Simulation summary

Task: estimate the DFT (r2SCAN) result for Co4Pt3Pd2Ni [P4/mmm].
Answer: volume per atom 13.2 Å³ per atom

Q: What does DFT (r2SCAN) give for perovskite rubidium copper trifluoride [I4/mcm, tetragonal]?
A: The volume per atom is 13.9 Å³ per atom.

Task: estimate the r2SCAN+SOC result for La₆InGe₂ [P-62m, hexagonal].
Answer: volume per atom 31.0 Å³ per atom

Task: estimate the hybrid DFT (HSE06) result for Zr₅TaRu₈Ga₂ [P2/m, monoclinic].
Answer: volume per atom 16.0 Å³ per atom